Q: What does RPBE//rev-vdW-DF2 give for H$_2$O(ads) on Ru(0001) at a preadsorbed DMBD coverage of 1.3 nm⁻² (1.59 nm² cell, dmbd: 2,3-dimethylbutadiene) (remark: the same calculation in rev-vdW-DF2 missed its lab check on clean surfaces)?
A: The adsorption energy ΔE$_{ads}$ (exothermic negative) is -0.15 eV.

Q: What does r2SCAN+rVV10//rev-vdW-DF2 give for Rh(CH$_2$CHCH$_2$)(CO)$_2$ adsorbed on Rh(111) already carrying 9.9 H adatoms per square nanometre (cell cross-section 1.01 nm^2) (remark: the same calculation in rev-vdW-DF2 missed its lab check on clean surfaces; the slab's lower magnetic state isn't used)?
A: The adsorption energy ΔE$_{ads}$ (exothermic negative) is -3.52 eV and the ΔE$_{ads}$ relative to the clean surface (positive = weaker adsorption) is 0.26 eV.

Q: What does rev-vdW-DF2 give for atomic Cl adsorbed on Al/Ni-terminated NiAl(110) precovered with 12.8 H per nm² (0.94 nm² cell) (remark: this method missed its lab check on clean surfaces)?
A: The adsorption energy ΔE$_{ads}$ (exothermic negative) is -3.39 eV and the ΔE$_{ads}$ relative to the clean surface (positive = weaker adsorption) is -0.06 eV.

Task: estimate the r2SCAN+rVV10//rev-vdW-DF2 result for Al(CH$_3$)$_3$/RuAl(100) (Al termination, CO precoverage 11.2 nm⁻²) (cell cross-section 1.07 nm^2) (remark: the same calculation in rev-vdW-DF2 missed its lab check on clean surfaces; it may split as it lands).
Answer: adsorption energy ΔE$_{ads}$ (exothermic negative) -0.32 eV

Q: What does HSE06-D3//r2SCAN+rVV10 give for W(CO)$_6$ on an aminated monoclinic HfO$_2$(001) slab with 3.8 bridging NH$_2$ and 3.8 bridging OH per nm² (not dissociated, surface concentration 0.95E14 cm-2) (remark: not checked against measurements; the surface is metastable, as it has a lower form; at best metastable, as a reacted form is lower in r2SCAN+rVV10)?
A: The adsorbate binding energy E$_b$ (more negative = stronger binding) is -0.78 eV.

Q: What does RPBE//rev-vdW-DF2 give for SiHCl3 adsorbed on Si-terminated Mo3Si(110) precovered with 8.9 C per nm² (1.35 nm² cell) (remark: the same calculation in rev-vdW-DF2 missed its lab check on clean surfaces; the surface itself rearranges; may include a further rebuilding of the surface)?
A: The adsorption energy ΔE$_{ads}$ (exothermic negative) is 0.30 eV.

Task: estimate the ωB97M-V//r2SCAN+rVV10 result for RuCp2 adsorbed on α-quartz SiO2(0001) with 9.7 F per nm² (not dissociated, surface concentration 0.70E14 cm-2) (remark: not checked against measurements).
Answer: adsorbate binding energy E$_b$ (more negative = stronger binding) -0.39 eV

Task: estimate the rev-vdW-DF2 result for Mo((CH3)3CN)2(N(CH3)2)2 adsorbed on Mo(321) precovered with 7.8 O per nm² (cell cross-section 1.67 nm^2) (remark: this method missed its lab check on clean surfaces; the layer rearranges into a higher form than its reference, and a lower one may exist; it may split as it lands).
Answer: adsorption energy ΔE$_{ads}$ (exothermic negative) -2.63 eV

Q: What does rev-vdW-DF2//r2SCAN+rVV10 give for HNMe2 adsorbed on bare Si(111), with adatoms and rest atoms (2×2) (coverage 0.65 per nm², intact) (remark: the same calculation in r2SCAN+rVV10 missed its lab check)?
A: The adsorbate binding energy E$_b$ (more negative = stronger binding) is -1.18 eV.

Task: estimate the rev-vdW-DF2 result for SiHCl$_3$/CoSi$_2$(111) (Si termination, CO precoverage 3.6 nm⁻²) (cell cross-section 1.12 nm^2) (remark: this method missed its lab check on clean surfaces).
Answer: adsorption energy ΔE$_{ads}$ (exothermic negative) -0.46 eV and ΔE$_{ads}$ relative to the clean surface (positive = weaker adsorption) -0.07 eV

Q: What does r2SCAN+rVV10//rev-vdW-DF2 give for Al(C$_2$H$_5$)$_3$ on Al/Sc-terminated Al$_3$Sc(111) with preadsorbed acac (2.5 nm⁻²) (2.03 nm² cell, acac: acetylacetonate) (remark: the same calculation in rev-vdW-DF2 missed its lab check on clean surfaces)?
A: The adsorption energy ΔE$_{ads}$ (exothermic negative) is -1.31 eV.